DFT results

According to rev-vdW-DF2, I substituting for Se in free-standing monolayer 2H-WSe$_{2}$ has a q at E$_{F}$ = E$_{VBM}$ + E$_{g}$/2 of 1 e.

At the rev-vdW-DF2 level, Te substituting for S in free-standing monolayer 2H-WS$_{2}$ shows a q at E$_{F}$ = E$_{VBM}$ + E$_{g}$/2 of 0.00 e.

At the rev-vdW-DF2 level, H interstitial inside the layer of free-standing monolayer 2H-MoS$_{2}$ shows a q at E$_{F}$ = E$_{VBM}$ + E$_{g}$/2 of 1 e.

According to dielectric-dependent range-separated hybrid r2SCAN, isolated Pt adatom on an unsupported hBN monolayer has a q at E$_{F}$ = E$_{VBM}$ + E$_{g}$/2 of 0.00 e, a largest stable q (signed) of 1 e and a most negative stable charge state of -1 e.